First-principles data

Compound, Case, Method, Nearest-neighbour distance from the molecule's Cl to surface Mo [Å], Nearest-neighbour distance from the molecule's Hf to surface Mo [Å], Height of the precursor's Hf relative to the undisturbed layer's topmost non-H atom [Å], Bader net charge of the adsorbate [e]
clean molybdenum (110) surface, "HfCl4 adsorbed on a full inhibitor layer of (dimethylamino)trimethylsilane (bound by SiMe3(NMe2) → SiC5H14N* + ½ H2; 2.0 per nm²), less one molecule per cell,, 1.54 nm² supercell", r2SCAN+rVV10, 2.58, 2.71, -2.4, -0.99